At the r²SCAN+rVV10 with HSE06 band edges level, thallium chloride (110) on cubic zinc sulfide (110) shows a band offset VBM(film) − VBM(substrate) of -0.578 eV and a band offset CBM(film) − CBM(substrate) of -1.72 eV.

At the r²SCAN+rVV10 with HSE06 band edges level, magnesium chloride (0001) on magnesium stannide (111) shows a band offset VBM(film) − VBM(substrate) of -6.17 eV and a band offset CBM(film) − CBM(substrate) of 0.789 eV.

According to r²SCAN+rVV10 with HSE06 band edges, lutetium titanate (110) on red lead (100) has a band offset VBM(film) − VBM(substrate) of -0.721 eV and a band offset CBM(film) − CBM(substrate) of 1.81 eV.

According to r²SCAN+rVV10 with HSE06 band edges, zinc selenide (110) on Ca₂PI(101̄1) has a band offset VBM(film) − VBM(substrate) of -1.64 eV and a band offset CBM(film) − CBM(substrate) of -1.62 eV.

At the r²SCAN+rVV10 with HSE06 band edges level, cubic cadmium sulfide (110) on cubic zirconia(110) shows a band offset VBM(film) − VBM(substrate) of 1.33 eV and a band offset CBM(film) − CBM(substrate) of -1.56 eV.

At the r²SCAN+rVV10 with HSE06 band edges level, orthorhombic barium titanate (100) on tellurium(101̄0) shows a band offset VBM(film) − VBM(substrate) of -2.48 eV and a band offset CBM(film) − CBM(substrate) of 0.619 eV.

According to r²SCAN+rVV10 with HSE06 band edges, Ba₃As₁₄(010) on germanium(110) has a band offset VBM(film) − VBM(substrate) of -1.62 eV and a band offset CBM(film) − CBM(substrate) of -0.528 eV.

According to r²SCAN+rVV10 with HSE06 band edges, Pm-3m SrTiO3(110) on Fdd2 Au2O3(110), fit 2 has a band offset VBM(film) − VBM(substrate) of 0.187 eV and a band offset CBM(film) − CBM(substrate) of 1.02 eV.

At the r²SCAN+rVV10 with HSE06 band edges level, R-3m CaCN2(01-12) on P63/mmc MoSe2(0001) shows a band offset VBM(film) − VBM(substrate) of -0.261 eV and a band offset CBM(film) − CBM(substrate) of 3.19 eV.

At the r²SCAN+rVV10 with HSE06 band edges level, Fm-3m Rb2S(110) on Pm-3m TlCl(110) shows a band offset VBM(film) − VBM(substrate) of 0.445 eV and a band offset CBM(film) − CBM(substrate) of 1.14 eV.

At the r²SCAN+rVV10 with HSE06 band edges level, ScAlN₂(100) [wurtzite (11-20)] on silver indium telluride (110) shows a band offset VBM(film) − VBM(substrate) of -0.705 eV and a band offset CBM(film) − CBM(substrate) of 2.71 eV.

At the r²SCAN+rVV10 with HSE06 band edges level, Si₃Ge(112) [diamond structure (110)] on aluminum nitride (112̄0) shows a band offset VBM(film) − VBM(substrate) of 3.12 eV and a band offset CBM(film) − CBM(substrate) of -1.70 eV.

At the r²SCAN+rVV10 with HSE06 band edges level, cadmium diphosphide (110) on ferroelectric orthorhombic zirconia(210) shows a band offset VBM(film) − VBM(substrate) of 3.11 eV and a band offset CBM(film) − CBM(substrate) of -0.269 eV.

At the r²SCAN+rVV10 with HSE06 band edges level, P63mc CdS(10-10) on Cmc21 Ag2GeS3(110), fit 3 shows a band offset VBM(film) − VBM(substrate) of -0.569 eV and a band offset CBM(film) − CBM(substrate) of 0.00156 eV.

At the r²SCAN+rVV10 with HSE06 band edges level, strontium zinc oxide (101) on CdZnTe₂(100) [zincblende (110)] shows a band offset VBM(film) − VBM(substrate) of -1.42 eV and a band offset CBM(film) − CBM(substrate) of 0.911 eV.

According to r²SCAN+rVV10 with HSE06 band edges, barium zincate (011̄2) on barium zinc oxysulfide (010) has a band offset VBM(film) − VBM(substrate) of -0.377 eV and a band offset CBM(film) − CBM(substrate) of 0.225 eV.